DFT results

r2SCAN meta-GGA run on orthorhombic In3RhY2 (Pmm2) finished: g(E_F) = 0.51 per eV per atom
r2SCAN meta-GGA run on LaPdGa5 (P4/mmm) finished: absorptive part of the interband relative permittivity at 3 eV = 11, absorptive part of the interband relative permittivity at 5 eV = 7.3